| compound | symmetry | system | method | remark | result |
|---|---|---|---|---|---|
| dissociation of adsorbed SiClI$_{3}$ into SiI$_{3}$* and Cl* on Si-terminated t-MoSi$_{2}$(112) (tetragonal) | - | - | optB88-vdW//rev-vdW-DF2 | not checked against measurements; an adsorbate has partly split | Δ$_{r}$E for separately adsorbed species -0.38 eV |
| amorphous In-Ga-Zn oxide (In:Ga:Zn = 3:1:2) | - | O atom (bonded to 2 In and 2 Zn; 2.83 Å from the defect) at interstitial H (charge +1; as a hydroxyl; nearest metals Zn at 2.3 Å, Zn at 2.5 Å, Zn at 2.5 Å, In at 2.6 Å and In at 2.7 Å) | r2SCAN | such values missed their lab check; a learned potential made the glass | C_Q(¹⁷O) 3.23 MHz; quadrupolar asymmetry parameter η$_{Q}$ 0.34 |
| As$_{2}$Se$_{3}$ | C2/m | Ni interstitial defect (Ni$_\text{i}$) | r2SCAN+rVV10 with HSE06 band edges | a lower state may be missing; a charge may not be stable; such peaks were too low in GaN; this method missed its lab check on levels | free-to-bound emission peak (radiative electron capture, initial q = +1) 0.46 eV |
| SiO2 on the polar faces of GaN | - | Ga atom (bonded to 1 H at 1.54 Å and 3 O at 1.87 to 1.92 Å; bonded to the added H; 2.2 Å into the amorphous SiO2 from the interface at the N face (000-1) of GaN) at interstitial H (charge -1; 3.7 Å into the amorphous SiO2 from the interface at the N face (000-1) of GaN) in a stack | r2SCAN ΔSCF on HSE06 geometries | atoms' shifts narrowly missed their lab check; one small model of the interface; includes this model's interface dipole; not converged with the cell's size | Ga 2p core-level shift relative to the mean binding energy inside defect-free GaN -0.65 eV |
| polar orthorhombic HfO$_{2}$ (space group 29) with cation-site Y at 6.25% and compensating O vacancies on 1.56% of the O sublattice | - | (111) film, -3% biaxial strain, one Hf$_{30}$Y$_{2}$O$_{63}$ SQS | r2SCAN+rVV10 | - | V per cation 32.39 Å3; mean polar displacement of the anions from their fluorite sites 0.282 Å; in-plane film stress, averaged over the two in-plane directions (tensile > 0) -13.1 GPa |
| the gas-phase ion-pair formation e⁻ + Co(CO)(NO)(N2) → Co(CO)(NO)⁻ + N2⁺ + e⁻ | - | - | PBE0-D3(BJ)//ωB97X-D3(BJ) | not checked against measurements | thermodynamic threshold (T = 0 K) 14.85 eV |
| dissociation of adsorbed Al(C$_{2}$H$_{5}$)$_{3}$Br into adsorbed Al(C$_{2}$H$_{5}$)$_{3}$ and an adsorbed Br atom on Al-terminated γ-TiAl(110) | - | - | rev-vdW-DF2 | - | Al-Br bond length in the transition state (breaking bond) 3.40 Å; TS imaginary mode frequency with a frozen slab (absolute value) 42 cm⁻¹; net Bader charge of the adsorbate at the transition state -0.88 e; ΔE$_{ZPE}$‡ for the forward reaction 0.00 eV |
| the gas-phase protolysis WCl5 + N2H4 → W(NH2NH)Cl4 + HCl | - | - | ωB97M-V//ωB97X-D3(BJ) | this method missed its lab check on activation energies; a lower saddle may exist; a far lower saddle may exist; strong spin-orbit coupling is left out | transition-state enthalpy at 298 K (relative to the separated reactants, doublet path, step 2 of 2) -49.8 kJ/mol |
| bare (0001) face of ruthenium | - | reaction C2H5S* → C2H4 + SH* at a full inhibitor layer of ethanethiol (bound by EtSH → C2H5S* + ½ H2; 6.3 per nm²), slab cell with a surface area of 1.57 nm² | transition-state theory on r2SCAN+rVV10 | this method missed its lab check on layers' densities and losses; a higher saddle may lie on the way; the path was followed in a higher electronic state; the saddle covers only part of the step; with estimated vibrations | Arrhenius E$_{a}$,fwd at 250 °C 1.58 eV; forward log10 A (A in s⁻¹, 250 °C) 13.1; log10 of the first-order rate constant of the forward reaction in s⁻¹ at 250 °C -2.1; log10 of the reverse rate constant in s⁻¹ at 250 °C 9.1 |
| aqueous cleavage of the Si-O bond of Si(OH)2-O in the ring Si(OH)2O(SiH2O)4 (a cluster model of SiO2) by HF with H3O⁺ | - | associative mechanism, 3 additional explicit waters, preformed etchant complex at 1 mol/L | B3LYP-D4/C-PCM | this method missed its lab check | free-energy increase ΔG at 25 °C between the two states identified by ωB97M-V as setting the barrier 65.7 kJ mol⁻¹ |
| CH$_{3}$NH$_{2}$* dissociation into CH$_{2}$NH$_{2}$* and H* on the Si-terminated C49-TiSi$_{2}$(021) surface (a < c < b) | - | - | RPBE//rev-vdW-DF2 | - | transition-state energy relative to the adsorbed reactant 1.57 eV; E$_{a}$,app (from the gas-phase reactant) 1.05 eV |
| amorphous In-Ga mixed oxide with a molar In-to-Ga ratio of 3:1 | - | O atom (bonded to 4 In at 2.13 to 2.40 Å), melt-quench model no. 3, without defects | r2SCAN with semicore states | such values missed their lab check; a learned potential made the glass | C_Q(¹⁷O) -1.91 MHz |
| perovskite-structured CaTiO$_{3}$ | - | film orientation: (111), biaxial strain: -2%, SG: P21/c | r2SCAN+rVV10 | not checked against measurements | strain-induced energy change ΔE from the zero-stress state 44.3 meV per formula unit; mean biaxial stress (negative if compressive) -7.3 GPa |
| bare (111) face of copper | - | reaction HfCp(NMe2)3 → Hf(C5H5)(NMe2)2* + NMe2* (HfCp(NMe2)3 = (cyclopentadienyl)tris(dimethylamido)hafnium) at a full inhibitor layer of pyridine (bound by pyridine → C5H4N* + ½ H2; 4.7 per nm²), at a gas pressure of 10 Pa, in a 1.48 nm² simulation cell | transition-state theory on r2SCAN+rVV10 | not checked against measurements; a surface atom is drawn up, over an unknown barrier; from a constrained structure, not a true saddle; the final products' energy is unknown; with estimated vibrations | log10(r$_{net}$ / s⁻¹) per site at 150 °C, competing reactions neglected -44.0; log10(r$_{net}$ / s⁻¹) per site at 250 °C, competing reactions neglected -36.6; log10(r$_{net}$ / s⁻¹) per site at 350 °C, competing reactions neglected -31.6 |
| (H$_{2}$)_i in amorphous In–Ga–Zn–O (In:Ga:Zn = 4:2:3) | - | averaged over sites neighbouring voids | r2SCAN + transition-state theory | a learned potential made the glass; not checked against measurements | log10 of the rate per second for H$_{2}$ converting to one H on a metal site and a hydroxyl, lowest-barrier path, charge 0, at 100 °C 7.1; log10 of the rate per second for H$_{2}$ converting to one H on a metal site and a hydroxyl, lowest-barrier path, charge 0, at 250 °C 8.6; log10 of the rate per second for H$_{2}$ converting to one H on a metal site and a hydroxyl, lowest-barrier path, charge 0, at 400 °C 9.5 |
| gas-phase reaction Al(CH3)3 + Si(OOH)(OSiH3)3 → Al(OOSi(OSiH3)3)(CH3)2 + CH4 | - | second reactant: a molecular model of a hydroperoxide; surface modeled: silica | transition-state theory with Eckart tunneling on ωB97M-V//ωB97X-D3(BJ) | not checked against measurements; another of the model's groups binds in the highest saddle, which may lie too low; overstated, as the saddle lies below the reactants | log10 of the ratio of reaction rate to collision rate at 100 °C in the high-pressure limit -1.9; log10 of the ratio of reaction rate to collision rate at 200 °C in the high-pressure limit -3.0; log10 of the ratio of reaction rate to collision rate at 300 °C in the high-pressure limit -3.7; log10 of the ratio of reaction rate to collision rate at 400 °C in the high-pressure limit -4.2 |
| amorphous In-Zn mixed oxide with a molar In-to-Zn ratio of 1:5 | - | O atom (bonded to 2 In and 2 Zn at 2.02 to 2.26 Å), melt-quench model no. 2, without defects | r2SCAN | such values missed their lab check; a learned potential made the glass | C_Q(¹⁷O) 3.20 MHz; quadrupolar asymmetry parameter η$_{Q}$ 0.73 |
| ZrOs | Pm-3m | relaxed using the r2SCAN functional | r2SCAN + SOC + Boltzmann transport with a constant mean free path | the same calculation in r2SCAN missed its lab check | ordinary R$_{H}$ at 295 K (low-field limit, negative if electron-like) 3.19 ×10⁻¹⁰ m³/C |
| gaseous P(NCO)3 | - | name: tris(isocyanato)phosphine | ωB97M-V//ωB97X-D3(BJ) | not checked against measurements | vertical ionization energy 9.80 eV; adiabatic ionisation potential (AIP) 9.08 eV; adiabatic electron affinity EA_ad 0.74 eV; anion vertical electron detachment energy (VEDE) 3.34 eV |
| gas-phase ion-pair formation e⁻ + YMe2(OH) → YMe2⁺ + OH⁻ + e⁻ | - | - | r2SCAN-D4//ωB97X-D3(BJ) | not checked against measurements | thermodynamic threshold (T = 0 K) 9.33 eV |
| SiBr$_{2}$I adsorbed on Si-terminated t-WSi$_{2}$(112) | - | - | r2SCAN+rVV10//rev-vdW-DF2 | the same calculation in rev-vdW-DF2 missed its lab check | formation energy relative to HBr(g), SiH$_{4}$(g), HI(g) and H$_{2}$(g) -3.77 eV |
| scission of chemisorbed SiH$_{4}$ into adsorbed SiH$_{3}$ and adsorbed H on CsCl-type RuSi(110) with Ru/Si termination | - | - | rev-vdW-DF2 | not checked against measurements | Δ$_{r}$E for separately adsorbed species 0.00 eV |
| CH$_{3}$N(C)CHCH$_{2}$ on Al/Co-terminated CoAl(110) | - | - | rev-vdW-DF2 | this method missed its lab check | ΔE$_{form}$ with CH$_{4}$, NH$_{3}$ and H$_{2}$ gases as the energy reference 3.87 eV |
| gaseous AlOF | - | name: fluorooxoaluminium | ωB97M-V//ωB97X-D3(BJ) | - | proportion of Al 3s character in the extra electron's orbital in the optimised anion structure 46 %; proportion of O 2p character in the extra electron's orbital in the optimised anion structure 20 %; proportion of Al 3p character in the extra electron's orbital in the optimised anion structure 17 %; proportion of F 2p character in the extra electron's orbital in the optimised anion structure 4 %; weight of the relaxed anion's excess-electron orbital outside the span of the occupied free-atom shells 12 %; RMS orbital radius of the additional electron in the relaxed negative ion 2.0 Å |
| Si(100)-(2×1), with one H on each dimer atom, after replacing 6.8 H per nm² by I | - | removal of one surface atom as SiI4(g), 1.18 nm² cell | HSE06//r2SCAN+rVV10 | not checked against measurements; an upper bound | E$_{rem}$, lowest value among the sites found, any ligands sourced from the surface 5.08 eV |
| t-ZrO$_{2}$:Ga (P42/nmc) with 12.5% Ga on the cation sublattice and 3.12% charge-compensating V_O on the O sublattice | - | polar-phase (111) in-plane lattice, ε$_{∥}$ = -2%, this phase in its lowest-energy epitaxial orientation, single quasirandom Zr$_{28}$Ga$_{4}$O$_{62}$ supercell | r2SCAN+rVV10 | not checked against measurements; the tetragonal cell is distorted, and is tetragonal only on average | smallest pseudocubic lattice constant 5.053 Å; second-longest pseudocubic lattice parameter 5.091 Å; longest pseudocubic axis 5.150 Å |
| wurtzite ZnO | P6$_{3}$mc | Ag substitutional on Zn (Ag$_\text{Zn}$), at the chemical-potential limit giving the lowest formation energy, Δμ(Ag) = 0 eV, Δμ(Zn) = -2.18 eV (elemental references) | r2SCAN with HSE06 band edges + a polaron self-interaction correction | not checked against measurements | defect formation energy ΔH$_{D}$,q (q = 0, E$_{F}$ = E$_{V}$) 2.09 eV; energy of defect formation with the Fermi level at the gap centre 2.09 eV |
| the gas-phase silylation MoOCl3 + SiH4 → MoO(SiH3)Cl2 + HCl | - | - | PBE0-D3(BJ)//ωB97X-D3(BJ) | not checked against measurements | enthalpy of the doublet transition state relative to the separated reactants at 298 K 87.1 kJ mol⁻¹ |
| Si$_{2}$Cl$_{6}$ on hydroxylated bixbyite Y$_{2}$O$_{3}$(111) with 3.1 bridging OH per nm² | - | adsorbed as the whole molecule, 0.52 per square nanometre | r2SCAN+rVV10 | partly dissociated, with a bond stretched by over 18%; at best metastable, as a reacted form is lower in r2SCAN+rVV10 | E$_{def}$,surf 1.47 eV; deformation energy of the adsorbate 3.54 eV; adsorbate-surface interaction energy E$_{int}$ at the adsorbed geometry -7.86 eV; nonlocal vdW term of the adsorption energy -0.65 eV |
| H diffusion into the Al/Rh-terminated RhAl(110) surface | - | H areal density 1.3 nm⁻², initial state: most stable surface site, final state: most stable subsurface site no deeper than 2.15 Å | rev-vdW-DF2 | not checked against measurements | overall barrier height excluding zero-point energy 1.20 eV; barrier zero-point correction ΔZPE 0.01 eV; prefactor of the rate constant at 300 °C 7.8e+12 s⁻¹ |
| Mo3Al | Pm-3n | interstitial Al, Al-Mo dumbbell on Mo's site, oriented about ⟨011⟩ | r2SCAN + dilute-defect thermodynamics | not checked against measurements | effective formation energy at 300 °C in the stoichiometric crystal 7.15 eV; Arrhenius formation energy at 300 °C in Al-rich material (0.2 at.% excess Al) 6.13 eV; Arrhenius formation energy at 300 °C in Mo-rich material (0.2 at.% excess Mo) 8.17 eV |
| clean surface of InGaZnO$_{4}$ in the amorphous phase | - | surface O atom (bonded to 3 Ga; 1.5 Å below the surface's top heavy atom) | r2SCAN on r2SCAN+rVV10 geometries | one small patch, and a learned potential made the glass | ground-state q$_{Bader}$(O) -1.28 e; final-state Bader charge of O, including the core-hole charge -0.77 e |